First-principles data

r²SCAN+rVV10 predicts that trigonal RbNa5Bi2 (P3m1, #156) has an E_f of -0.47 eV/atom.
r²SCAN+rVV10 gives monoclinic Tb5SiSe5 (C2/m, #12) (remark: 4f moments left out) a magnetization M of 0.00 μ_B/atom.
DFT-PBEsol gives β-Ta3Ge an E_f of -0.32 eV/atom.
DFT (r2SCAN) predicts that the (0001) face of rhombohedral calcium hafnium oxide (CaHfO3) (R-3, #148) has a VBM depth below vacuum of 4.30 eV.
DFT (r2SCAN) predicts that the (011) face of orthorhombic Sn15SiO32 (Fmmm, #69) has a surface energy γ of 1.40 J m-2.
r²SCAN+U+rVV10 predicts that monoclinic divanadium trioxide (V2O3) (C2/c, #15) has an E_f of -2.53 eV/atom. Experiment gives V2O3 (R-3c) a formation enthalpy of -296 kcal/mol (298 K).
DFT (r2SCAN) gives Hf4Fe4Ge7 (I4/mmm) an E_f of -0.43 eV/atom.
RPBE gives hexagonal HfZr3 (P6/mmm, #191) (slab: large) a relative adsorption energy E_ad(H) − E_ad(OH) at the RPBE level of 1.19 eV.
DFT (r2SCAN) predicts that tetragonal Co3Ni4 (I4/mmm, #139) has a mass per unit volume of 9.22 g/cm^3, a formation energy with respect to competing phases of 19 meV per atom, a cohesive energy of 4.69 eV/atom and a density of states at the Fermi energy of 0.88 per eV per atom.
DFT (r2SCAN) predicts that orthorhombic dicalcium germanide has a bulk modulus of 38 GPa.
DFT (r2SCAN) predicts that triclinic Zn3AuGaS5 (P1, #1) has a magnetization M of 0.00 μ_B/atom.
r²SCAN+rVV10 gives rhombohedral Sr2IrZn (R3m, #160) a mass per unit volume of 5.62 g/cm^3, a formation energy with respect to competing phases of -20 meV per atom, a cohesive energy of 3.60 eV/atom and a density of states at the Fermi energy of 0.83 per eV per atom.
DFT (r2SCAN) gives cubic MgZrNi4 (F-43m, #216) a shear modulus of 78 GPa and an E of 201 GPa.
hybrid DFT (HSE06) gives rhombohedral BiAlO3 (R3c) a calculated E_gap of 4.14 eV.
r²SCAN+rVV10 gives orthorhombic Tb3InS (Pnma, #62) a bulk modulus of 69 GPa.
hybrid DFT (HSE06) gives monoclinic YCu2Te3 (C2/m, #12) (remark: without spin-orbit coupling) a calculated E_gap of 0.18 eV.